Computed values

r²SCAN+rVV10 predicts that the etch step (*Si)2(*SiF)SiF + HF(g) → (*Si)(*SiF)SiF2 + *SiH (HF breaking the Si-Si back bond; biaxially strained by -2%) on Si(100)-(2×1):F with one F per dimer atom (computational cell spanning 1.14 nm² in the surface plane) (remark: not checked against measurements) has an adsorption energy before reaction (negative if bound) of -0.42 eV and a reaction energy (from the separated reactants to the product) of -0.76 eV. RPBE//r²SCAN+rVV10 predicts that the reaction O-H* + Sb(OEt)3 → O-Sb(OEt)2* + EtOH (first ligand exchange) on α-cristobalite SiO₂(101) with single silanols (one OH per surface Si) at 4.9 per nm² (cell cross-section 1.63 nm² parallel to the surface) (remark: not checked against measurements) has an adsorption energy before reaction (negative if bound) of 0.03 eV, a reaction energy (from the separated reactants to the separated products) of -0.13 eV, a reaction energy (from the separated reactants to the separated products, at the best site found) of -0.19 eV, a reaction energy (from the separated reactants to the adsorbed products, before desorption) of -0.17 eV and a desorption energy of the gaseous product of 0.04 eV. rev-vdW-DF2//r²SCAN+rVV10 predicts that the reaction N-W(NtBu)2(NMe2)* + NH3 → N-W(NtBu)2(NH2)* + HNMe2 (co-reactant's ligand exchange; following N-H* + W(NtBu)2(NMe2)2 → N-W(NtBu)2(NMe2)* + HNMe2; the grafted W is bonded to one NH of the surface) on beta-Si₃N₄ (0001) surface, 6.0 NH₂/nm² + 6.0 NH/nm² (cell cross-section 1.50 nm² parallel to the surface) (remark: not checked against measurements) has an adsorption energy before reaction (negative if bound) of -0.26 eV, a reaction energy (from the separated reactants to the separated products) of 0.34 eV, a reaction energy (from the separated reactants to the separated products, at the best site found) of 0.25 eV, a reaction energy (from the separated reactants to the adsorbed products, before desorption) of -0.01 eV and a desorption energy of the gaseous product of 0.34 eV. r²SCAN+rVV10 predicts that the etch step *Hf + *OH + HI(g) → *Hf-I + H2O(g) (HI turning OH into H2O) on aminated monoclinic HfO₂(001) with bridging NH₂ at 3.8 per nm² and bridging OH at 3.8 per nm² (simulation cell with a 1.06 nm² cross-section parallel to the surface) (remark: not checked against measurements; the surface is metastable, as it has a lower form) has an adsorption energy before reaction (negative if bound) of -0.32 eV.